Q: What does DFT (LDA) give for ordered Ge0.5Si2.5N4 [I-4] (remark: doubtful: it includes the strain energy of another functional's geometry)?
A: The ΔE_f is -1.21 eV atom⁻¹.